Simulation summary

* CuAu-I ordered GaInAs2 in P-4m2, diffusion of interstitial Br, an ordered alloy, path: the lowest for long-range travel within one plane, charge +1: DFT-r2SCAN (remark: a rival form or path lies close; not checked against measurements) migration volume (positive if pressure raises the barrier) 4.5 Å3, strain derivative of the migration barrier for biaxial strain in the (001) plane (tensile positive) -71 meV/%, lowest slope of migration energy versus tensile strain among orientations, uniaxial stress along [100] (tetragonal axes) -91 meV/%, max. dE_m/dε over orientations (uniaxial stress ∥ [100], tetragonal cell, tensile ε > 0) 21 meV/%
* bcc tungsten, vacancy-mediated Mn diffusion on the W sublattice, path: the lowest for long-range travel: DFT-r2SCAN (remark: the same calculation in PBEsol missed its lab check) migration volume (positive if pressure raises the barrier) -0.2 Å3, strain derivative of the migration barrier for biaxial strain in the (110) plane (tensile positive), minimum over orientations -59 meV/%, rate of change of the diffusion barrier with equibiaxial tensile strain in the (110) plane, highest value over orientations 57 meV/%, min. dE_m/dε over orientations (uniaxial stress ∥ [100], tensile ε > 0) -10 meV/%, (∂E_m/∂ε)_max over orientations, uniaxial stress along [100], tension positive 8 meV/%
* anatase titanium dioxide in I4_1/amd, diffusion of interstitial Ni, path: the lowest for long-range travel, charge +2: DFT-HSE06 (remark: a rival form or path lies close; not checked against measurements) migration volume (positive if pressure raises the barrier) 1.5 Å3
* zinc-blende GaP in F-43m, Sc migration by the vacancy mechanism, path: the lowest for long-range travel, on Ga's site, paired with a vacancy of Ga, charge -3: DFT-r2SCAN (remark: a rival form or path lies close; not checked against measurements) migration volume (positive if pressure raises the barrier) -1.1 Å3, strain derivative of the migration barrier for biaxial strain in the (001) plane (tensile positive), minimum over orientations -42 meV/%, rate of change of the diffusion barrier with equibiaxial tensile strain in the (001) plane, highest value over orientations 84 meV/%, min. dE_m/dε over orientations (uniaxial stress ∥ [110], tensile ε > 0) -30 meV/%, (∂E_m/∂ε)_max over orientations, uniaxial stress along [110], tension positive 78 meV/%